Computed values

Formula & Case & Functional & Remark & Result \\
\hline
H-terminated Si(110) (one H per surface Si atom) & etch step (*Si)(*SiH)2SiF + H2O(g) → (*Si)(*SiH)SiF(OH) + *SiH2 (H2O breaking the Si-Si chain bond), 1.25 nm² cell & transition-state theory on RPBE//r2SCAN+rVV10 & r2SCAN+rVV10 missed its lab check on barriers & log10 of the rate of crossing the barrier in s⁻¹ (from the gas at 1 Torr, per free site, 25 °C) -33.6; log10 of the rate of crossing the barrier in s⁻¹ (from the gas at 1 Torr, per free site, 250 °C) -18.2; log10 of the rate of crossing the barrier in s⁻¹ (from the gas at 1 Torr, per free site, 600 °C) -9.8 \\
α-cristobalite SiO$_2$(101) with a single-silanol surface concentration of 4.9 × 10¹⁴ cm⁻² & reaction O-H* + SiHCl3 → O-SiCl3* + H2 (first ligand exchange), 1.63 nm² cell & transition-state theory on r2SCAN+rVV10 & this method missed its lab check on barriers & log10 of the rate of crossing the barrier in s⁻¹ (from the gas at 1 Torr, per free site, 100 °C) -12.7; log10 of the rate of crossing the barrier in s⁻¹ (from the gas at 1 Torr, per free site, 200 °C) -9.8; log10 of the rate of crossing the barrier in s⁻¹ (from the gas at 1 Torr, per free site, 300 °C) -8.0; log10 of the rate of crossing the barrier in s⁻¹ (from the gas at 1 Torr, per free site, 400 °C) -6.7; log10 of the rate constant of crossing the barrier in s⁻¹ (from the adsorbed state, 100 °C) -6.5; log10 of the rate constant of crossing the barrier in s⁻¹ (from the adsorbed state, 200 °C) -2.7 \\